Task: estimate the RPBE result for Ru substituting for Ni at the Σ3 (112)[1-10] symmetric tilt grain boundary in CsCl-type NiAl (1.24 solute atoms per nm²) (remark: not checked against measurements).
Answer: segregation energy from the same sort of site in bulk NiAl (negative if bound) (most stable site) -0.11 eV